Calculations on ordered Co3Al2.5Ga1.5 (space group Pm) (Pm-type order, 50% pairs of dissimilar atoms) with HSE (remark: doubtful: it includes the strain energy of another functional's geometry) yield a total energy with respect to the Pm configuration with 75% unlike-atom pairs of 1.174 meV/atom.
With HSE, we obtain for Hf2CoNiSi2Ge2 (space group P1) (P1-type order, 38% pairs of dissimilar atoms) (remark: doubtful: it includes the strain energy of another functional's geometry) a total energy with respect to the Pm configuration with 75% unlike-atom pairs of -5.722 meV/atom.